Calculated properties

Cu5Sn (space group R32) by vdW-DF3-opt2 → V/N 13.3 A^3/atom